DFT (r2SCAN) predicts that Dy3Cu4Sn4 (Immm) has a bulk elastic modulus of 91 GPa.

r2SCAN+rVV10 gives hexagonal scandium selenite (No. 176) a bulk elastic modulus of 26 GPa.